Hf₄PTe₅ in No. 12 was studied in r2SCAN+rVV10, where its volume per atom equals 25.9 Å³ per atom.
Ba₃GaGe₃ in No. 44 was studied in r2SCAN, where its volume per atom equals 30.8 Å³ per atom.
CIn₂Rh₆ in No. 123 was studied in r2SCAN, where its volume per atom equals 14.3 Å³ per atom.
IrK₂NaO₄ in No. 82 was studied in r2SCAN, where its volume per atom equals 16.7 Å³ per atom.
HfFeIrAl in F-43m was studied in r2SCAN, where its volume per atom equals 14.5 Å³ per atom.
CuKS₄U in No. 2 was studied in r2SCAN, where its volume per atom equals 23.3 Å³ per atom.
Cl₈NaRbY₂ in No. 10 was studied in r2SCAN+rVV10, where its volume per atom equals 29.7 Å³ per atom.
Within r2SCAN, CdGa₃Sr in No. 119 is found to have a volume per atom of 22.1 Å³ per atom.
Within r2SCAN, InNiRuZr in No. 216 is found to have a volume per atom of 16.3 Å³ per atom.
Sc7BiP5 in Cmcm was studied in r2SCAN, where its volume per atom equals 20.5 Å³ per atom.
O₈Th₃Y in No. 12 was studied in r2SCAN, where its volume per atom equals 14.3 Å³ per atom.
Within r2SCAN+rVV10, Bi₂Cs₂GaLi in No. 72 is found to have a volume per atom of 36.2 Å³ per atom.